Calculated properties

Formula	Symmetry	Functional	Energy relative to the composition-weighted average of MgHgPb<sub>2</sub>As<sub>4</sub> and MgHgGe<sub>2</sub>As<sub>4</sub> in their I-4 forms [meV per atom]
MgHgPbGeAs<sub>4</sub>	C2, No. 5	r²SCAN	5.359